DFT results

* Ta2NbSb [P4_2/mmc], neutral antimony vacancy, supercell size: 32 atoms: DFT-LDA density of states within about 0.4 eV of the Fermi energy 0.883 states/eV per atom